DFT results

Calculations on HZn2PSe5 [P-1] with DFT-r2SCAN (remark: doubtful) yield a mean electron mass of 1.22 m_e.

Calculations on Lu2YAlO6 [R-3] with DFT-PBEsol yield a mean electron mass of 0.44 m_e.

Calculations on C14H12F12I2N2 [P-1, no. 2] (P = 2 GPa) with r2SCAN+D3(BJ) (remark: doubtful) yield a mean electron mass of 6.47 m_e.

With DFT (LDA), we obtain for SnTiCl6 [Fm-3m, no. 225] (remark: doubtful) a mean electron mass of 1.42 m_e.

With DFT (LDA), we obtain for C4H4S2 [P2_1, no. 4] a mean electron mass of 2.89 m_e.

Calculations on ScIn3C3 [P6_3/mmc, no. 194] with DFT-HSE06 yield a mean electron mass of 0.14 m_e.

With DFT-HSE06, we obtain for Cs2AuH5 [I4mm] (-3% biaxial strain in the (001) plane, other dimensions held) a mean electron mass of 0.70 m_e.

Calculations on Na3AlF6 [I4/mmm, no. 139] (P = 5 GPa) with DFT (LDA) yield a mean electron mass of 0.58 m_e.

Calculations on h-BN [P6_3/mmc, no. 194] (ε_[1-100] = -2.4%, uniaxial) with r2SCAN+rVV10 yield a mean electron mass of 0.54 m_e.

With SCAN+rVV10, we obtain for Rh4Sb4SeS3 [R3] (+1.5% biaxial strain in the (0001) plane) (remark: doubtful) a mean electron mass of 1.74 m_e.

With DFT-PBEsol, we obtain for CuBS2 [P2_1, no. 4] a mean electron mass of 0.74 m_e.

With DFT-r2SCAN, we obtain for LiAgC2 [P-6m2, no. 187] ((0001) in-plane biaxial strain of +3%, no out-of-plane cell relaxation) a mean electron mass of 0.35 m_e.

With MS0, we obtain for C22H12S4 [P-1] (at 1 GPa) (remark: doubtful) a mean electron mass of 3.68 m_e.

Calculations on C10H8Cl2CuI2N2 [P-1, no. 2] (ε_[100] = +0.5%, uniaxial) with rVV10 (remark: doubtful) yield a mean electron mass of 3.29 m_e.

With DFT-HSE06, we obtain for K2LiGaF6 [Fm-3m, no. 225] (P = 5 GPa) a mean electron mass of 0.65 m_e.

With rVV10, we obtain for C6H4Br2O2Te [Pc] (on the lattice of C6H4Br2O2Se) a mean electron mass of 1.54 m_e.